First-principles data

compound & symmetry & method & result \\
\hline
Cs4AuBr3 & Cmmm & GAM & Hill shear modulus 5.23 GPa; E_VRH 13.52 GPa; Voigt-Reuss-Hill Poisson ratio ν_VRH 0.293; vL (polycrystal) 2.141 km s⁻¹; transverse sound velocity vt of the polycrystalline aggregate 1.158 km s⁻¹ \\
ordered HgS0.5Se0.5 & P63mc & Stillinger-Weber (force field) & Hill shear modulus 21.30 GPa; E_VRH 57.09 GPa; single-crystal elastic constant C11 89.76 GPa; single-crystal elastic constant C12 46.87 GPa; single-crystal elastic constant C13 42.13 GPa; single-crystal elastic constant C33 93.57 GPa \\
Ti4InN2S & P-6m2 & SevenNet-l3i5 (machine-learned potential) & Hill shear modulus 71.94 GPa; E_VRH 188.7 GPa; single-crystal elastic constant C11 278.1 GPa; single-crystal elastic constant C12 114.5 GPa; single-crystal elastic constant C13 113.3 GPa; single-crystal elastic constant C33 264.6 GPa \\
Ga7P6As & R3m & PET-MAD-S 1.6 (machine-learned potential) & Hill shear modulus 47.68 GPa; E_VRH 118.2 GPa; single-crystal elastic constant C11 148.2 GPa; single-crystal elastic constant C12 44.16 GPa; single-crystal elastic constant C13 34.59 GPa; single-crystal elastic constant C33 158.4 GPa \\
In4P2NSb & Pmm2 & PBEsol & Hill shear modulus 28.42 GPa; E_VRH 74.57 GPa; maximum phonon frequency at Γ (simulation cell) 478.2 cm⁻¹; excess enthalpy over a mechanical mixture of Pmm2 In4N3Sb and Pmm2 In4P3Sb 31.05 meV atom⁻¹; Voigt-Reuss-Hill Poisson ratio ν_VRH 0.312; HV (empirical estimate) 4.291 GPa \\
RuNiGaMg & Pmmm & PET-OMat-S (machine-learned potential) & Hill shear modulus 76.40 GPa; E_VRH 194.6 GPa; Voigt-Reuss-Hill Poisson ratio ν_VRH 0.273; vL (polycrystal) 5.646 km s⁻¹; transverse sound velocity vt of the polycrystalline aggregate 3.153 km s⁻¹; Debye temperature ΘD from the average sound velocity 436.7 K \\
Co3NiTe8 & R-3 & PET-OMat-S (machine-learned potential) & Hill shear modulus 45.67 GPa; E_VRH 115.7 GPa; maximum phonon frequency at Γ (simulation cell) 201.8 cm⁻¹; excess enthalpy over a mechanical mixture of Pa-3 NiTe2 and Pa-3 CoTe2 1.861 meV atom⁻¹; Voigt-Reuss-Hill Poisson ratio ν_VRH 0.267; vL (polycrystal) 4.195 km s⁻¹ \\
TaNi5 & F-43m & EAM (force field) & Hill shear modulus 63.66 GPa; E_VRH 168.3 GPa; single-crystal elastic constant C11 226.8 GPa; single-crystal elastic constant C12 122.8 GPa; single-crystal elastic constant C44 72.89 GPa; Voigt-Reuss-Hill Poisson ratio ν_VRH 0.322 \\
Ga5As4Bi & Imm2 & PET-OMat-S (machine-learned potential) & Hill shear modulus 32.47 GPa; E_VRH 80.70 GPa; Voigt-Reuss-Hill Poisson ratio ν_VRH 0.242; vL (polycrystal) 4.142 km s⁻¹; transverse sound velocity vt of the polycrystalline aggregate 2.415 km s⁻¹; Debye temperature ΘD from the average sound velocity 270.7 K \\
ZnVO3 & Cmcm & HSE06 & Hill shear modulus 32.01 GPa; E_VRH 88.86 GPa; maximum site-projected spin moment 0.788 μ_B; Voigt-Reuss-Hill Poisson ratio ν_VRH 0.388; vL (polycrystal) 6.687 km s⁻¹; transverse sound velocity vt of the polycrystalline aggregate 2.860 km s⁻¹ \\
ZrAl2Ga & I4/mmm & PET-OMAD-S (machine-learned potential) & Hill shear modulus 74.70 GPa; E_VRH 179.3 GPa; single-crystal elastic constant C11 184.4 GPa; single-crystal elastic constant C12 98.17 GPa; single-crystal elastic constant C13 38.12 GPa; single-crystal elastic constant C33 187.0 GPa \\
Ta2Mo2CN3 & Pm & MACE-MPA-0 (machine-learned potential) & Hill shear modulus 139.2 GPa; E_VRH 370.4 GPa; Voigt-Reuss-Hill Poisson ratio ν_VRH 0.330; vL (polycrystal) 6.803 km s⁻¹; transverse sound velocity vt of the polycrystalline aggregate 3.426 km s⁻¹; Debye temperature ΘD from the average sound velocity 520.1 K \\
La2RhGe & Amm2 & PET-OMat-S (machine-learned potential) & Hill shear modulus 15.73 GPa; E_VRH 43.69 GPa; Voigt-Reuss-Hill Poisson ratio ν_VRH 0.389; vL (polycrystal) 3.436 km s⁻¹; transverse sound velocity vt of the polycrystalline aggregate 1.463 km s⁻¹; Debye temperature ΘD from the average sound velocity 167.0 K \\
InSbTe2 & P4/mmm & MACE-MPA-0 (machine-learned potential) & Hill shear modulus 14.10 GPa; E_VRH 37.27 GPa; single-crystal elastic constant C11 52.16 GPa; single-crystal elastic constant C12 38.52 GPa; single-crystal elastic constant C13 13.00 GPa; single-crystal elastic constant C33 79.35 GPa \\
Ni2B (dinickel boride) & C2/m & PET-OMat-S (machine-learned potential) & Hill shear modulus 86.86 GPa; E_VRH 231.8 GPa; Voigt-Reuss-Hill Poisson ratio ν_VRH 0.335; vL (polycrystal) 6.631 km s⁻¹; transverse sound velocity vt of the polycrystalline aggregate 3.306 km s⁻¹; Debye temperature ΘD from the average sound velocity 532.3 K \\
Lu3ScS4F4 & I4mm & PBE0+SOC & Hill shear modulus 54.90 GPa; E_VRH 142.7 GPa; maximum phonon frequency at Γ (simulation cell) 403.5 cm⁻¹; excess enthalpy over a mechanical mixture of P4/nmm ScSF and P4/nmm LuSF 10.78 meV atom⁻¹; Voigt-Reuss-Hill Poisson ratio ν_VRH 0.299; vL (polycrystal) 5.184 km s⁻¹ \\